Calculated properties

* LaRuCuB2 [I-4m2]: PET-OMat-S (machine-learned potential) isotropic shear modulus μ (Hill approximation) 71.17 GPa, VRH Young's modulus 178.8 GPa, stiffness matrix element C11 231.3 GPa, stiffness matrix element C12 96.83 GPa, stiffness matrix element C13 77.15 GPa, stiffness matrix element C33 159.4 GPa
* TaTiMo$_{2}$ intermetallic [#12]: AM05 ΔE$_{f}$ -0.08 eV atom⁻¹
* copper bismuth telluride Cu$_{3}$BiTe$_{4}$ [#139]: PBEsol stiffness matrix element C33 160.2 GPa, stiffness matrix element C44 17.61 GPa, Hill-averaged Poisson ratio 0.344, polycrystalline longitudinal sound velocity 3.541 km/s, transverse wave speed c$_{T}$ in a polycrystalline solid 1.729 km/s, Debye characteristic temperature from elastic data 202.1 K
* BSiSbN4 [R3]: TM m$_{e}$* 0.63 m_0
* ZrTiPd2Cu2Al2 [P-4m2]: PBEsol mean atomic volume 14.8 Å3/atom
* hafnium tin platinum sulfide HfSnPtS$_{6}$ [#149]: vdW-DF m$_{h}$* (harmonic average over directions) 1.387 m_0
* Pt2CuB [P-3m1]: PBEsol (remark: without LO-TO splitting) highest optical phonon frequency at Γ 511 cm-1
* VW$_{3}$Se$_{7}$Te [#156]: HSE06+D3(BJ) calculated energy band gap 0.00 eV